Calculated properties

According to DFT (r2SCAN), rhombohedral Cu₃TaSe₃Te [#160] has a m_e* of 1.03 mₑ. At the hybrid DFT (HSE06) level, zinc-blende aluminium nitride (under uniaxial strain of -0.5% in the [111] direction) shows a calculated band-gap energy of 4.61 eV. Experiment gives unstrained AlN (zinc blende, F-43m) a band gap of 5.34 eV (indirect). At the SevenNet-0+D3(BJ) (machine-learned potential) level, monoclinic Ca₂BiSbO₆ [#12] (lattice parameters set to Ca₂InSbO₆ values) (remark: without LO-TO splitting) shows a highest Γ-point phonon frequency of 741 1/cm. At the DFT (PBEsol) level, Rh2PdAuNi4Ge4 [I4mm] (-0.8% biaxial strain in the (001) plane) shows an electronic DOS in a window of about ±0.4 eV centered on the Fermi energy of 0.298 states/eV per atom, a strain energy of 1.484 meV/atom and an average in-plane stress (tensile positive) of -2.234 GPa. At the r2SCAN+D3(BJ) level, monoclinic ordered InAlTe₂.₅S₀.₅ [#8] (remark: doubtful: the cell and its end members may not have kept one structure) shows a mixing energy relative to InAlS₃ and InAlTe₃ in the C2/m structure of 22.62 meV/atom. At the DFT (PBEsol) level, CsRb3Pb4Br12 [Pm] shows a harmonic average of the effective mass of holes over crystal directions of 1.381 mₑ, a VRH shear modulus G of 7.20 GPa, an E_VRH of 18.75 GPa, a largest normal-mode wavenumber at the simulation cell's Brillouin-zone center of 148.3 1/cm, a mixing energy relative to CsPbBr₃ and RbPbBr₃ in the Pnma structure of 0.046 meV/atom and a VRH Poisson's ratio of 0.302. At the hybrid DFT (HSE06) level, tetragonal SrZn₂GaGe [#107] shows a second-order elastic constant C33 of 117.2 GPa, a second-order elastic constant C44 of 54.23 GPa, a VRH Poisson's ratio of 0.187, a longitudinal sound velocity v_l (polycrystalline) of 4.499 km/s, a polycrystalline transverse sound velocity of 2.791 km/s and a θ_D from the mean sound velocity of 334.8 K. According to HLE16, tetragonal Pb₂LaNbO₆ [#87] has a harmonic average of the effective mass of holes over crystal directions of 0.891 mₑ. At the DFT (LDA) level, Ta10AgAu [C2/m] shows a calculated band-gap energy of 0.00 eV. At the r2SCAN+rVV10 level, tetragonal ZrWMo [#107] shows an electronic DOS in a window of about ±0.2 eV centered on the Fermi energy of 0.669 states/eV per atom and an average v_F of 5.144 10⁵ m/s. According to hybrid DFT (HSE06), cubic BaHfIrAl [#216] has a lowest photon energy hν with α ≥ 10 μm⁻¹ of 1.252 eV, a reflectance R at λ = 589 nm of 56.59 %, a real part of the complex refractive index at 589 nm of 4.805 and an imaginary part of the refractive index at 589 nm of 3.252. According to HSE06+D3(BJ), orthorhombic SiSSe [#65] has a calculated band-gap energy of 3.11 eV. At the hybrid DFT (HSE06) level, trigonal Sc₂InN₃ [#164] shows a calculated smallest direct gap of 3.329 eV. At the DFT (r2SCAN) level, orthorhombic CsRbAgSb [#40] (biaxially strained by +1.5% in the (001) plane) shows a volume per atom of 41.4 Å^3/atom. At the DFT (PBEsol) level, orthorhombic PtCu [#63] shows an electron-phonon coupling constant λ of 0.274 and an electronic MFP λ_e (T = 300 K) of 10.03 nm. According to PET-OMAD-S (machine-learned potential), trigonal PbSn₂Se₃ [#164] has a second-order elastic constant C44 of 42.56 GPa, a VRH Poisson's ratio of 0.298, a longitudinal sound velocity v_l (polycrystalline) of 3.340 km/s, a polycrystalline transverse sound velocity of 1.790 km/s and a θ_D from the mean sound velocity of 198.4 K.